DFT results

r2SCAN + SOC gives Ga$_2$NaTe$_4$Tl in I422 a spin-orbit-induced spin splitting in the valence band of 4 meV and a spin-splitting energy ΔE (CB) of 82 meV.
r2SCAN + SOC gives Ag$_2$BiS$_4$Sb in Imma a spin-orbit-induced spin splitting in the valence band of 0.00 meV, a linear spin-splitting coefficient for holes of 0.00 eV Å, a spin-splitting energy ΔE (CB) of 0.00 meV and a spin-splitting parameter α of the conduction band of 0.00 eV Å.
r2SCAN + SOC gives C12H12I2N2Zn in C2/c a spin-orbit-induced spin splitting in the valence band of 0.00 meV, a linear spin-splitting coefficient for holes of 0.00 eV Å, a spin-splitting energy ΔE (CB) of 0.00 meV and a spin-splitting parameter α of the conduction band of 0.00 eV Å.
r2SCAN + SOC gives Cl$_3$K$_2$N$_3$O$_5$Ru in P2$_1$/m a spin-orbit-induced spin splitting in the valence band of 0.00 meV, a linear spin-splitting coefficient for holes of 0.00 eV Å, a spin-splitting energy ΔE (CB) of 0.00 meV and a spin-splitting parameter α of the conduction band of 0.00 eV Å.
r2SCAN + SOC predicts that Cs$_2$F$_6$TlY in Fm-3m has a spin-orbit-induced spin splitting in the valence band of 0.00 meV, a linear spin-splitting coefficient for holes of 0.00 eV Å, a spin-splitting energy ΔE (CB) of 0.00 meV and a spin-splitting parameter α of the conduction band of 0.00 eV Å.
r2SCAN + SOC gives Au$_2$Cs$_3$O$_4$ in C2 a spin-orbit-induced spin splitting in the valence band of 39 meV, a linear spin-splitting coefficient for holes of 0.16 eV Å and a spin-splitting energy ΔE (CB) of 15 meV.
r2SCAN + SOC predicts that PaBr11 in P-1 has a spin-orbit-induced spin splitting in the valence band of 0.00 meV, a linear spin-splitting coefficient for holes of 0.00 eV Å, a spin-splitting energy ΔE (CB) of 0.00 meV and a spin-splitting parameter α of the conduction band of 0.00 eV Å.
r2SCAN + SOC gives KLiO$_2$Pb in C2/m a spin-orbit-induced spin splitting in the valence band of 0.00 meV, a linear spin-splitting coefficient for holes of 0.00 eV Å, a spin-splitting energy ΔE (CB) of 0.00 meV and a spin-splitting parameter α of the conduction band of 0.00 eV Å.